Simulation summary

Within mBEEF, Bi4Ga2MgSrBa (Cm) (remark: doubtful) is found to have a mean density of states in a window of roughly ±0.2 eV centred on E_F of 0.213 states/eV per atom.
FeRh2Al3 (P4/mmm) was studied in hybrid DFT (HSE06) (remark: doubtful: the average over energy may be far from the value at the Fermi level itself, and can even change the other way), where its mean density of states in a window of roughly ±0.2 eV centred on E_F equals 0.165 states/eV per atom.
Within DFT-PBEsol, Sn3CdS4 (Pm-3m) (on the lattice of Sn3ZnS4) is found to have a mean density of states in a window of roughly ±0.2 eV centred on E_F of 0.162 states/eV per atom, a Hill shear modulus of 28.85 GPa, an E_VRH of 76.74 GPa, a c11 of 169.2 GPa, a c12 of 28.11 GPa and a c44 of 14.25 GPa.
Within DFT (LDA), SnZn2Te3 (P-3m1) is found to have a mean density of states in a window of roughly ±0.2 eV centred on E_F of 0.178 states/eV per atom.